Computed values

crystal	symmetry	method	result
MgGa2SiAs4	I-42m, #121	r2SCAN+rVV10	atomic volume 22.9 A^3/atom
NiW4S8	R3m, #160	DFT-r2SCAN	calculated bandgap energy 0.49 eV